According to LDA on rescaled PBEsol geometries, the step along [1-11] on the (110) surface of RuAl [Pm-3m] (unreconstructed, one layer high, from the vicinal (4 3 -1) surface with terraces 8.5 Å wide) (remark: such dipoles came out smaller than the few measured ones) has a step dipole moment per period (positive if it lowers the work function) of 0.085 D.
At the LDA on rescaled PBEsol geometries level, the type A step (close-packed edge, {100}-type riser) between (111) terraces of CoSi2 (fluorite structure, unreconstructed, full Si-Co-Si trilayer termination, single-layer step on vicinal (112), terrace width 8.7 Å, most stable edge in PBEsol at midpoint chemical potentials, lowest-coordinated edge atom 5-fold Si, 1 excess Si per period relative to bulk and terraces) (remark: such dipoles came out smaller than the few measured ones) shows a step dipole moment per period (positive if it lowers the work function) of 0.294 D.
According to PBEsol, the B step (close-packed, with a triangular microfacet) on the N-ended (111) surface of TiN [Fm-3m] (unreconstructed, one layer high, from the vicinal (331) surface with terraces 6.0 Å wide, second lowest-energy edge termination in PBEsol at midway chemical potentials, whose least coordinated atom is N with 2 neighbours, with 0.33 more N atoms per period than the crystal and its terraces would have) (remark: such dipoles came out smaller than the few measured ones) has a step dipole moment per period (positive if it lowers the work function) of -0.200 D.
According to r²SCAN+rVV10 on rescaled PBEsol geometries, the step along [0001] on the (10-10) surface of Ru [P63/mmc] (unreconstructed, terrace ending in a close pair of planes, one layer high, from the vicinal (2-1-10) surface with terraces 4.0 Å wide, lowest-energy edge termination in PBEsol, whose least coordinated atom is Ru with 7 neighbours) (remark: run without spin, though a magnetic state lies lower; such dipoles came out smaller than the few measured ones) has a step dipole moment per period (positive if it lowers the work function) of 0.198 D.
According to r²SCAN+rVV10 on rescaled PBEsol geometries, the open step along [11-2] on the (111) surface of Cu [Fm-3m] (unreconstructed, one layer high, from the vicinal (465) surface with terraces 12.6 Å wide) (remark: such dipoles came out smaller than the few measured ones) has a step dipole moment per period (positive if it lowers the work function) of 0.311 D.
At the r²SCAN+rVV10 on rescaled PBEsol geometries level, the close-packed steps (A and B in turn) on the (0001) surface of Ti [P63/mmc] (unreconstructed, one layer high, from the vicinal (01-19) surface with terraces 11.3 Å wide, mean of two alternating steps) (remark: run without spin, though a magnetic state lies lower; such dipoles came out smaller than the few measured ones) shows a step dipole moment per period (positive if it lowers the work function) of 0.418 D.
According to PBEsol, the ledge along [010] on the (100)-oriented surface of Mo [Im-3m, no. 229] (one atomic layer in height, derived from (501) without reconstruction, steps separated by terraces of width 7.8 Å) (remark: such dipoles came out smaller than the few measured ones) has a step dipole moment per period (positive if it lowers the work function) of 0.030 D.
At the PBEsol level, the close-packed step with a triangular microfacet (type B) between (111) terraces of NiSi2 (cubic fluorite, unreconstructed, terrace termination: full Si-Ni-Si layer, step height: one layer, vicinal plane: (110), terrace width: 4.4 Å, edge: lowest in PBEsol energy at midpoint μ, least coordinated edge atom: Ni (CN 6), edge composition: stoichiometric) (remark: such dipoles came out smaller than the few measured ones) shows a step dipole moment per period (positive if it lowers the work function) of -0.047 D.
At the RPBE on rescaled PBEsol geometries level, the open [11-2] step on the (111) surface of Ir [Fm-3m, no. 225] (one atomic layer in height, derived from (354) without reconstruction, steps separated by terraces of width 10.8 Å) (remark: such dipoles came out smaller than the few measured ones) shows a step dipole moment per period (positive if it lowers the work function) of 0.223 D.
According to r²SCAN+rVV10 on rescaled PBEsol geometries, the step along [011] on the (100) surface of Al [Fm-3m] (unreconstructed, one layer high, from the vicinal (7 -1 1) surface with terraces 9.9 Å wide) (remark: such dipoles came out smaller than the few measured ones) has a step dipole moment per period (positive if it lowers the work function) of 0.049 D.
At the RPBE on rescaled PBEsol geometries level, the ledge along [1-10] on the (110)-oriented surface of MoSi2 (C11b structure, unreconstructed, one layer high, from the vicinal (1 1 -1) surface with terraces 7.8 Å wide, second lowest-energy edge termination in PBEsol at midway chemical potentials, whose least coordinated atom is Si with 5 neighbours, stoichiometric) (remark: such dipoles came out smaller than the few measured ones) shows a step dipole moment per period (positive if it lowers the work function) of -0.294 D.
According to LDA on rescaled PBEsol geometries, the ledge along [001] on the (110)-oriented surface of W [Im-3m, no. 229] (one atomic layer in height, derived from (210) without reconstruction, steps separated by terraces of width 6.7 Å) (remark: such dipoles came out smaller than the few measured ones) has a step dipole moment per period (positive if it lowers the work function) of 0.276 D.
At the LDA on rescaled PBEsol geometries level, the type A step (close-packed edge, {100}-type riser) between (111) terraces of Al3Sc (L12 structure, unreconstructed, one layer high, from the vicinal (112) surface with terraces 6.7 Å wide, second lowest-energy edge termination in PBEsol at midway chemical potentials, whose least coordinated atom is Al with 7 neighbours, with 0.33 fewer Sc atoms per period than the crystal and its terraces would have) (remark: such dipoles came out smaller than the few measured ones) shows a step dipole moment per period (positive if it lowers the work function) of 0.255 D.
According to PBEsol, the step along [1-10] on the (110) surface of NiAl [Pm-3m] (unreconstructed, one layer high, from the vicinal (4 4 -1) surface with terraces 11.4 Å wide, second lowest-energy edge termination in PBEsol at midway chemical potentials, whose least coordinated atom is Ni with 7 neighbours, with 0.5 fewer Al atoms per period than the crystal and its terraces would have) (remark: such dipoles came out smaller than the few measured ones) has a step dipole moment per period (positive if it lowers the work function) of 0.111 D.
According to LDA on rescaled PBEsol geometries, the open step along [1-100] on the (0001) surface of Co [P63/mmc] (unreconstructed, one layer high, from the vicinal (11-24) surface with terraces 2.5 Å wide, mean of two alternating steps) (remark: such dipoles came out smaller than the few measured ones) has a step dipole moment per period (positive if it lowers the work function) of 0.241 D.
At the LDA on rescaled PBEsol geometries level, the ledge along [1-11] on the (110)-oriented surface of WSi2 (C11b structure, unreconstructed, one layer high, from the vicinal (2 1 -1) surface with terraces 5.9 Å wide, third lowest-energy edge termination in PBEsol at midway chemical potentials, whose least coordinated atom is W with 5 neighbours, with 1 fewer Si atom per period than the crystal and its terraces would have) (remark: such dipoles came out smaller than the few measured ones) shows a step dipole moment per period (positive if it lowers the work function) of 0.367 D.
At the LDA on rescaled PBEsol geometries level, the type A step (close-packed edge, {100}-type riser) between (111) terraces of Pb [Fm-3m, no. 225] (one atomic layer in height, derived from (223) without reconstruction, steps separated by terraces of width 14.1 Å) (remark: rough, as it depends on the slab's thickness; such dipoles came out smaller than the few measured ones) shows a step dipole moment per period (positive if it lowers the work function) of -0.022 D.
At the PBEsol level, the type A step (close-packed edge, {100}-type riser) between (111) terraces of Ag [Fm-3m, no. 225] (one atomic layer in height, derived from (557) without reconstruction, steps separated by terraces of width 14.1 Å) (remark: such dipoles came out smaller than the few measured ones) shows a step dipole moment per period (positive if it lowers the work function) of 0.100 D.